Simulation summary

We ran GGA-PBEsol on Pd2Ni2Zn3 in R-3m and found that its volume is 12.7 A^3/atom.
When Zn on the Al site (11-fold site) in MgPtAl₅ intermetallic in P4/mmm (1 in 20) is calculated with GGA-PBEsol (remark: doubtful), the ΔE_sub is 0.20 eV.
We ran rVV10 on HgB₂C₈N₈ in P-3m1 and found that its C33 is 31.69 GPa, its C44 is 4.93 GPa and its ν (Hill average) is 0.356.
We ran PBEsol+SOC on Pu₃Ga intermetallic in Pm-3m (remark: not the ground state) and found that its magnetic moment is 3.52 μB/atom.
We ran LAK on Sn on the Sb site in Sr₃SbBr₃ in Pm-3m (1 in 4) and found that its net spin magnetic moment per cell is 1 Bohr magnetons and its highest spin magnetic moment among all atomic sites is 0.252 Bohr magnetons.
We ran WC on the (100) surface of SrMg2In6 in Immm (8.9 Å film) and found that its average DOS within approximately ±0.2 eV of the Fermi level is 0.473 states/eV per atom.
When NbMo3S7Se in Pm is calculated with r2SCAN+D3(BJ) (remark: doubtful), the average DOS within approximately ±0.4 eV of the Fermi level is 0.255 states/eV per atom.
When SiSn in Pmna is calculated with r2SCAN+rVV10, the average DOS within approximately ±0.2 eV of the Fermi level is 0.075 states/eV per atom.